Relaxed structures from a DFT study of these cases:
- bulk polar (Pca21) HfO2; stress-free
- bulk bcc Mo; stress-free
- a shorted capacitor of polar (Pca21) HfO2 (001) between Mo(110) electrodes; 8 cation planes thick, bcc Mo strained to fit the film, abrupt single-domain model

They can include metastable forms, forms that only their symmetry keeps from distorting, and reference structures, such as a clean host or a free molecule. Many lattices were held, and may come from another functional. Learned potentials proposed many of the starting structures, and made any amorphous part.

A periodic stack of film and electrode (48 Hf, 55 Mo and 90 O atoms), relaxed in r2SCAN+rVV10 with its third lattice vector free:
193
Lattice="5.2214 0 0 0 15.0354 0 -2.1779 -5.4589 31.3364" pbc="T T T"
O 0.888 6.587 0.553
O 3.446 11.001 0.639
O 3.438 0.978 0.656
O 0.836 1.547 0.723
O 3.546 6.016 0.806
O 0.908 11.568 0.805
O 1.507 8.945 1.038
O 4.045 3.541 1.148
O 4.048 13.57 1.122
O 1.443 14.04 1.136
O 1.441 4.021 1.153
O 4.103 8.618 1.175
Hf 0.239 7.534 2.34
Hf 2.833 -0.032 2.381
Hf 0.229 2.6 2.401
Hf 2.853 4.9 2.435
Hf 2.801 9.984 2.381
Hf 0.225 12.656 2.425
O 1.969 6.591 3.145
O 4.574 0.94 3.177
O 1.968 1.61 3.194
O 4.585 5.943 3.218
O 4.543 10.978 3.15
O 1.941 11.614 3.227
O 1.218 8.941 3.607
O 3.89 3.576 3.706
O 1.274 3.957 3.7
O 3.829 8.628 3.665
O 3.863 13.631 3.676
O 1.265 13.996 3.686
Hf -0.118 -0.063 4.934
Hf 2.5 7.612 4.901
Hf -0.12 9.953 4.89
Hf 2.498 12.639 4.942
Hf 2.495 2.604 4.952
Hf -0.105 4.933 4.958
O 3.372 0.933 5.702
O 0.759 1.609 5.703
O 3.37 5.943 5.692
O 0.769 6.612 5.689
O 3.384 10.963 5.688
O 0.757 11.627 5.688
O 1.451 -1.043 6.217
O 4.06 3.584 6.233
O 1.452 3.963 6.232
O 4.073 8.597 6.193
O 1.461 8.978 6.172
O 4.064 13.613 6.215
Hf 0.225 7.62 7.439
Hf 2.837 9.953 7.434
Hf 2.831 -0.069 7.463
Hf 0.222 2.606 7.472
Hf 2.835 4.948 7.465
Hf 0.222 12.624 7.45
O 4.567 0.933 8.221
O 1.956 1.606 8.227
O 4.573 5.946 8.214
O 1.959 6.62 8.212
O 4.565 10.956 8.215
O 1.961 11.627 8.206
O 3.876 -1.425 8.738
O 1.263 -1.051 8.739
O 3.875 8.597 8.726
O 1.267 8.977 8.719
O 3.873 3.588 8.754
O 1.264 3.966 8.755
Hf -0.113 -0.068 9.982
Hf 2.488 2.611 9.994
Hf -0.122 4.943 9.989
Hf 2.498 7.618 9.976
Hf -0.111 9.948 9.97
Hf 2.5 12.626 9.972
O 3.365 0.936 10.741
O 0.757 6.613 10.738
O 3.381 10.962 10.747
O 0.768 11.62 10.74
O 0.755 1.604 10.759
O 3.367 5.943 10.75
O 4.071 8.595 11.249
O 4.066 -1.42 11.26
O 1.458 -1.056 11.255
O 4.055 3.589 11.282
O 1.441 3.962 11.284
O 1.458 8.972 11.253
Hf 2.825 -0.062 12.503
Hf 0.214 2.616 12.526
Hf 2.827 4.936 12.522
Hf 0.23 7.606 12.509
Hf 2.851 9.94 12.499
Hf 0.228 12.632 12.492
O -0.675 0.935 13.28
O 1.925 1.594 13.314
O -0.684 5.956 13.331
O 1.958 6.62 13.263
O -0.662 10.973 13.294
O 1.935 11.594 13.316
O 3.893 -1.454 13.774
O 1.287 -1.034 13.77
O 3.87 3.552 13.82
O 1.258 3.996 13.823
O 3.929 8.58 13.763
O 1.314 8.99 13.773
Hf 2.452 -2.389 15.047
Hf -0.187 -0.104 15.034
Hf 2.487 7.633 15.044
Hf -0.098 9.94 15.035
Hf 2.365 2.653 15.094
Hf -0.25 4.898 15.113
O 1.092 6.288 15.873
O 3.669 1.244 15.951
O 1.057 1.268 16.01
O 3.787 11.308 15.982
O 3.703 6.287 16.07
O 1.181 11.271 16.064
O 1.147 -1.268 16.225
O 3.851 8.81 16.208
O 3.755 -1.223 16.265
O 1.033 3.736 16.328
O 3.632 3.799 16.32
O 1.231 8.777 16.262
Hf -0.151 -2.533 17.356
Hf 2.387 0.072 17.386
Hf -0.323 2.376 17.365
Hf 2.26 5.17 17.399
Hf -0.081 7.482 17.383
Hf 2.589 10.063 17.359
Mo 2.187 7.29 19.612
Mo 1.317 -2.305 19.734
Mo 3.699 -0.941 19.749
Mo 0.807 0.452 19.695
Mo 3.204 1.793 19.711
Mo -0.021 5.811 19.69
Mo -0.804 8.714 19.775
Mo 1.56 10.054 19.818
Mo -1.197 11.407 19.753
Mo 0.465 3.132 19.865
Mo 2.887 4.471 19.895
Mo 2.672 -2.973 21.935
Mo -0.167 -1.593 21.912
Mo 2.224 -0.237 21.913
Mo 3.657 6.607 21.921
Mo 0.793 7.927 21.921
Mo 3.147 9.296 21.927
Mo 0.311 10.695 21.95
Mo -0.605 1.111 21.953
Mo 1.776 2.467 21.976
Mo -1.076 3.853 21.992
Mo 1.302 5.255 21.952
Mo -1.119 -3.673 24.111
Mo 1.267 -2.282 24.104
Mo -1.579 -0.924 24.106
Mo 0.792 0.426 24.128
Mo 3.178 1.784 24.145
Mo 0.354 3.174 24.144
Mo 2.714 4.551 24.133
Mo -0.15 5.918 24.146
Mo 2.224 7.279 24.14
Mo -0.619 8.633 24.115
Mo 1.742 9.993 24.121
Mo 0.313 -4.359 26.277
Mo 2.716 -2.979 26.276
Mo -0.148 -1.629 26.285
Mo 2.205 -0.238 26.331
Mo -0.627 1.137 26.33
Mo -1.126 3.828 26.315
Mo 1.254 5.204 26.346
Mo 1.739 2.447 26.354
Mo -1.561 6.626 26.362
Mo 0.798 7.969 26.351
Mo 3.16 9.313 26.368
Mo 1.25 -2.403 28.342
Mo -1.482 -0.897 28.333
Mo 1.71 -4.938 28.437
Mo 2.739 4.527 28.427
Mo -0.043 5.865 28.385
Mo 0.261 3.047 28.525
Mo -0.624 8.809 28.55
Mo -1.185 -3.687 28.561
Mo 0.837 0.338 28.603
Mo 3.014 1.639 28.624
Mo 2.189 7.159 28.609
O -0.806 4.494 29.794
O 1.939 3.239 29.958
O 1.229 8.685 29.961
O -1.425 -2.109 30.083
O 1.136 -1.233 30.118
O -1.492 7.831 30.16
Hf 0.278 -2.829 31.221
Hf 2.899 -0.548 31.169
Hf 0.307 7.188 31.221
Hf 2.921 9.521 31.223
Hf 0.475 2.084 31.266
Hf 2.967 4.548 31.331

A periodic stack of film and electrode (48 Hf, 55 Mo and 90 O atoms), relaxed in r2SCAN+rVV10 with its third lattice vector free:
193
Lattice="5.2214 0 0 0 15.0354 0 0.5047 -1.6508 31.3267" pbc="T T T"
Hf 2.622 2.407 0.026
Hf 5.215 4.896 0.029
O 3.511 0.719 0.594
O 0.885 1.487 0.611
O 3.529 5.809 0.703
O 0.965 6.493 0.712
O 3.618 10.802 0.731
O 0.989 11.453 0.696
O 4.156 3.394 1.101
O 1.54 3.869 1.109
O 4.199 8.402 1.104
O 1.589 8.871 1.144
O 4.185 13.4 1.103
O 1.572 13.866 1.085
Hf 0.339 2.464 2.431
Hf 0.361 12.461 2.436
Hf 2.96 14.797 2.423
Hf 2.947 4.8 2.453
Hf 0.361 7.474 2.468
Hf 2.988 9.809 2.46
O 4.714 0.747 3.083
O 2.107 1.484 3.077
O 4.716 5.762 3.132
O 2.12 11.505 3.138
O 2.102 6.488 3.161
O 4.737 10.776 3.161
O 4.015 3.413 3.662
O 1.402 3.823 3.669
O 4.026 8.423 3.68
O 1.418 8.844 3.692
O 4.021 13.438 3.659
O 1.41 13.853 3.651
Hf 5.231 -0.226 4.942
Hf 2.617 2.456 4.949
Hf 5.229 4.79 4.965
Hf 2.622 7.472 4.979
Hf 5.239 9.798 4.982
Hf 2.627 12.48 4.961
O 3.469 0.738 5.591
O 0.858 1.493 5.596
O 3.473 5.749 5.625
O 0.86 6.501 5.631
O 3.474 10.765 5.628
O 0.869 11.517 5.624
O 4.167 3.403 6.195
O 1.56 3.832 6.2
O 4.171 8.418 6.211
O 1.56 8.845 6.215
O 4.174 13.438 6.189
O 1.559 13.865 6.185
Hf 2.967 -0.222 7.464
Hf 0.359 2.464 7.473
Hf 2.969 4.78 7.481
Hf 0.357 7.466 7.489
Hf 2.969 9.796 7.485
Hf 0.357 12.486 7.471
O 4.734 0.737 8.105
O 2.122 1.501 8.113
O 4.733 5.739 8.126
O 2.126 6.507 8.123
O 4.736 10.759 8.12
O 2.123 11.524 8.117
O 4.036 3.402 8.725
O 1.424 3.836 8.731
O 4.033 8.418 8.728
O 1.424 8.846 8.727
O 4.031 13.437 8.709
O 1.422 13.865 8.707
Hf 5.232 -0.218 9.979
Hf 2.617 2.469 9.999
Hf 5.226 4.779 10.003
Hf 2.617 7.465 9.997
Hf 5.229 9.791 9.99
Hf 2.621 12.487 9.977
O 3.456 0.729 10.608
O 0.847 1.512 10.622
O 3.453 5.729 10.622
O 0.839 6.521 10.611
O 3.457 10.753 10.618
O 0.847 11.531 10.608
O 4.159 8.415 11.242
O 1.544 8.85 11.239
O 4.16 13.435 11.226
O 1.553 13.866 11.221
O 4.157 3.398 11.252
O 1.548 3.844 11.266
Hf 2.97 -0.216 12.487
Hf 0.37 2.466 12.517
Hf 2.983 4.792 12.52
Hf 0.358 7.459 12.504
Hf 2.967 9.786 12.491
Hf 0.355 12.483 12.471
O 4.768 0.698 13.08
O 2.157 1.536 13.102
O 4.779 5.694 13.082
O 2.161 6.558 13.069
O 4.739 10.746 13.103
O 2.125 11.534 13.092
O 1.435 13.863 13.73
O 4.069 3.386 13.778
O 1.457 3.859 13.815
O 4.036 8.406 13.757
O 1.427 8.869 13.757
O 4.046 13.415 13.753
Hf 5.225 -0.252 14.964
Hf 2.62 2.48 15.021
Hf 5.223 4.788 15.03
Hf 2.579 7.503 14.998
Hf 5.197 9.801 14.991
Hf 2.601 12.445 14.966
O 3.396 5.71 15.45
O 3.451 0.697 15.513
O 0.823 1.532 15.517
O 0.792 6.58 15.455
O 3.393 10.699 15.553
O 0.804 11.532 15.589
O 1.531 13.771 16.25
O 4.101 3.463 16.302
O 4.113 8.393 16.303
O 1.445 8.912 16.309
O 4.101 13.458 16.321
O 1.505 3.789 16.44
Hf 2.965 4.935 17.429
Hf 2.895 -0.221 17.454
Hf 5.455 2.351 17.456
Hf 0.356 7.466 17.462
Hf 2.978 9.68 17.52
Hf 0.314 12.508 17.487
O 4.914 5.587 17.739
O 2.287 6.808 17.71
O 1.036 0.558 17.89
O 3.595 1.601 17.929
O 4.36 11.006 17.967
O 1.718 11.165 18.308
Mo 2.362 7.088 19.843
Mo 0.954 0.127 19.906
Mo 5.086 5.53 19.865
Mo 3.433 1.599 19.985
Mo 1.732 9.753 20.033
Mo 1.601 12.52 20.02
Mo 4.636 8.378 20.069
Mo 4.279 11.118 20.078
Mo 3.901 13.854 20.077
Mo 0.48 2.955 20.24
Mo 2.836 4.271 20.205
Mo 0.939 7.668 22.15
Mo 2.382 -0.481 22.187
Mo 4.755 0.852 22.22
Mo 1.905 2.189 22.243
Mo 1.421 5.033 22.217
Mo 3.787 6.346 22.187
Mo 3.291 9.054 22.182
Mo 0.467 10.445 22.185
Mo 2.845 11.796 22.199
Mo 5.25 13.18 22.201
Mo 4.274 3.614 22.254
Mo 3.799 -1.195 24.385
Mo 0.953 0.167 24.399
Mo 3.336 1.538 24.404
Mo 0.485 2.923 24.41
Mo 2.833 4.301 24.404
Mo 5.208 5.678 24.402
Mo 2.366 7.037 24.39
Mo 4.737 8.39 24.377
Mo 1.881 9.741 24.372
Mo 4.265 11.12 24.39
Mo 1.431 12.484 24.384
Mo 2.386 -0.507 26.611
Mo 4.771 0.834 26.578
Mo 1.905 2.223 26.561
Mo 4.266 3.622 26.586
Mo 1.422 4.997 26.606
Mo 3.796 6.339 26.598
Mo 0.93 7.702 26.597
Mo 3.317 9.067 26.576
Mo 0.469 10.427 26.561
Mo 2.842 11.804 26.562
Mo 5.208 13.186 26.594
Mo 0.504 2.913 28.643
Mo 3.371 1.51 28.697
Mo 2.905 4.255 28.72
Mo 4.605 8.431 28.743
Mo 1.802 9.787 28.724
Mo 4.308 11.134 28.722
Mo 1.476 12.459 28.716
Mo 3.828 -1.225 28.789
Mo 0.99 0.17 28.765
Mo 5.223 5.68 28.809
Mo 2.273 7.075 28.766
Hf 3.14 5.824 31.304
Hf 0.586 8.169 31.306
Hf 3.176 10.747 31.31
Hf 0.535 13.165 31.296
